DFT results

With r2SCAN, we obtain for AgLa2CsSe4 [No. 63] (elements: metals) a minimum anti-site pair energy of 2.28 eV.
With r2SCAN, we obtain for Mg4SrGe3 [No. 123] a total magnetic moment per atom of 0.0 μB/atom.
Calculations on AlReO4 [C2/m] with r2SCAN yield a shear elastic modulus of 146 GPa and a tensile modulus of 370 GPa.
With r2SCAN, we obtain for interstitial Cu in Ca2Pb3O8 [C2/m] (remark: may include the filling of a band) a binding energy of a single interstitial Cu atom of -0.86 eV.
Calculations on fcc zirconium (ISPIN = 1) with r2SCAN yield a ρ of 6.49 g/cm3, a cohesive energy per atom of 5.62 eV atom⁻¹ and a DOS at EF of 1.431 per eV per atom. Measurements on Zr (P63/mmc) find a density of 6.53 g/cm³ and a cohesive energy of 6.14 eV per atom (heat of sublimation).
With r2SCAN, we obtain for TaTi4Te4 [No. 87] (face: (0 0 1)) an average surface energy of the equilibrium crystal shape of 0.40 J/m², an area fraction of the dominant facet family in the Wulff shape of 85 %, a degree of flatness of the equilibrium particle shape of 1, an equilibrium crystal shape (ECS) elongation of 3.8, an equilibrium crystal shape (ECS) sphericity Ψ of 0.72 and a formation energy E_f of 5 nm NPs of -0.651 eV atom⁻¹.
Calculations on MoWTa [No. 129] with r2SCAN yield an enthalpy of formation of -0.2 eV atom⁻¹.
Calculations on interstitial He (He_i) in AlHf2C [No. 63] with r2SCAN yield a binding energy of a single interstitial He atom of -2.76 eV, a volume change on inserting one He atom of 7.2 Å3 and a difference in total cell magnetic moment (with minus without one interstitial He atom) of 0.00 Bohr magnetons.
Calculations on Sn3NiLa [No. 65] with r2SCAN yield a total magnetic moment per atom of 0.0 μB/atom.
With r²SCAN+rVV10, we obtain for the (0001) surface plane of potassium tellurite (K2TeO3) [No. 147] a specific surface energy of 0.3 J/m².
Calculations on Rb5SiO5H(11-2) [No. 12] with r2SCAN yield an ionization potential of 2.6 eV.
With HSE06+D3, we obtain for CsZnAlTe3 [P2221] an atomic volume of 32 Å^3/atom.
With r2SCAN, we obtain for Pt7IrTi8Ge8 [No. 6] a shear elastic modulus of 79 GPa and a tensile modulus of 209 GPa.
Calculations on ScBiO4 [No. 13] with r²SCAN+rVV10 yield an enthalpy of formation of -2.1 eV atom⁻¹.
Calculations on Mo6ThSe8 [No. 148] with r2SCAN yield a shear elastic modulus of 50 GPa and a tensile modulus of 127 GPa.
Calculations on the (120) surface plane of sodium niobium oxide (NaNbO3) [No. 62] with r2SCAN yield a specific surface energy of 1.0 J/m².
Calculations on CuZrGe [No. 62] with r2SCAN yield an enthalpy of formation of -0.6 eV atom⁻¹.
Calculations on Heusler SnNbNi2(111) (ISPIN = 1) with r2SCAN yield a specific surface energy of 1.5 J/m².
With r2SCAN, we obtain for BiZn3Cs3P2(110) [No. 63] a specific surface energy of 0.3 J/m².
Calculations on FeReV6(104) [No. 139] with r2SCAN yield a WF of 4.0 eV.
With r2SCAN, we obtain for Ta5Hf4Si6N18 [No. 12] an atomic volume of 11 Å^3/atom.
With r2SCAN, we obtain for WAcN3 [No. 160] an enthalpy of formation of -1.2 eV atom⁻¹.
With SCAN, we obtain for ThCr2Si2-type Ru2BaAs2 an atomic volume of 21 Å^3/atom.
With r2SCAN, we obtain for the (11-20) surface plane of pentacopper silicide (Cu5Si) [No. 189] a specific surface energy of 1.3 J/m².
With r2SCAN, we obtain for HfTi2SnC2Sb [P21/m] a ρ of 7.78 g/cm3, a decomposition energy ΔEd (compound minus competing phases) of 67 meV/atom, a cohesive energy per atom of 5.97 eV atom⁻¹ and a DOS at EF of 0.34 per eV per atom.
Calculations on ReSrO4(010) [No. 63] with r2SCAN yield a r2SCAN E_ads(H2, molecular) of -0.08 eV.
With r2SCAN, we obtain for Ti3Al2N4 [No. 164] an enthalpy of formation of -1.5 eV atom⁻¹.
Calculations on LiRh4In5 [P4/m] with RPBE yield a RPBE-calculated hydrogen adsorption energy ΔE_H* of -0.23 eV.
With r2SCAN, we obtain for Bi2Sc3N2 [No. 166] a ρ of 7.27 g/cm3, a decomposition energy ΔEd (compound minus competing phases) of 90 meV/atom, a cohesive energy per atom of 5.15 eV atom⁻¹ and a DOS at EF of 0.20 per eV per atom.
With HSE06, we obtain for TaCuSe2 [No. 186] a theoretical Eg (direct) of 1.51 eV and a theoretical band gap in the presence of spin-orbit coupling of 0.24 eV.
Calculations on Co10Ge3Si7 [No. 26] with r2SCAN yield a ρ of 6.98 g/cm3, a decomposition energy ΔEd (compound minus competing phases) of 45 meV/atom, a cohesive energy per atom of 4.90 eV atom⁻¹ and a DOS at EF of 0.03 per eV per atom.
With r2SCAN, we obtain for PtTi7O16 [P-42m] a bulk modulus K of 191 GPa.